| Formula | Space group | Case | Method | Result |
|---|---|---|---|---|
| TiRh<sub>7</sub> | Fm-3m | +1% (110) biaxial strain | DFT-PBEsol | energy difference ΔE with respect to the unstrained lattice 4.966 meV per atom; mean in-plane stress (negative in compression) 5.699 GPa |
| GaAl<sub>5</sub>As<sub>6</sub> | Pmm2 | +2.4% biaxial strain parallel to (001), zero out-of-plane strain | PET-OMAD-S (machine-learned potential) | energy difference ΔE with respect to the unstrained lattice 11.66 meV per atom; mean in-plane stress (negative in compression) 3.239 GPa |
| fluorite-type PtSn2 | Fm-3m | +2.25% shear strain between [110] and [001] | PET-MAD-S 1.6 (machine-learned potential) | energy difference ΔE with respect to the unstrained lattice 0.566 meV per atom; shear stress σ<sub>s</sub> 0.372 GPa |
| In2ZrSe3 | P21/m | +1.2% biaxial strain in the (010) plane | r²SCAN+rVV10 | energy difference ΔE with respect to the unstrained lattice 1.151 meV per atom; mean in-plane stress (negative in compression) 0.590 GPa |
| Cu<sub>3</sub>CS<sub>4</sub> | I-42m | [001] axis strained uniaxially by -0.5% | DFT-PBEsol | energy difference ΔE with respect to the unstrained lattice 0.071 meV per atom; applied uniaxial stress (σ > 0 for tension) -0.368 GPa |
| Hf3TiS4Se4 | P-3m1 | +1.5% biaxial strain in the (0001) plane, other dimensions held | r²SCAN+D3(BJ) | energy difference ΔE with respect to the unstrained lattice 4.692 meV per atom; mean in-plane stress (negative in compression) 2.340 GPa |
| MgGeO<sub>3</sub> (magnesium metagermanate) | R3 | -3.6% (0001) biaxial strain | DFT-PBEsol | energy difference ΔE with respect to the unstrained lattice 35.26 meV per atom; mean in-plane stress (negative in compression) -16.70 GPa |
| Pt<sub>5</sub>Ag<sub>3</sub> | Amm2 | +0.5% (001) biaxial strain | EAM (force field) | energy difference ΔE with respect to the unstrained lattice 0.652 meV per atom; mean in-plane stress (negative in compression) 1.391 GPa |
| Sn<sub>4</sub>PbSe<sub>5</sub> | I4/m | [100] axis strained uniaxially by +1.2% | PET-MAD-S 1.6 (machine-learned potential) | energy difference ΔE with respect to the unstrained lattice 0.866 meV per atom; applied uniaxial stress (σ > 0 for tension) 0.855 GPa |
| LaYTa<sub>2</sub>O<sub>8</sub> | C2 | -1% (001) biaxial strain | MACE-MPA-0 (machine-learned potential) | energy difference ΔE with respect to the unstrained lattice 1.622 meV per atom; mean in-plane stress (negative in compression) -2.016 GPa |
| γ-molybdenum monocarbide | P-6m2 | +1.8% shear, axes [0001] and [11-20] | PET-OMAD-S (machine-learned potential) | energy difference ΔE with respect to the unstrained lattice 2.247 meV per atom; shear stress σ<sub>s</sub> 3.857 GPa |
| ordered Zr<sub>0.5</sub>Ti<sub>0.5</sub>S<sub>2</sub> | P2/m | +1.5% (100) biaxial strain | r²SCAN+D3(BJ) | energy difference ΔE with respect to the unstrained lattice 4.730 meV per atom; mean in-plane stress (negative in compression) 2.506 GPa |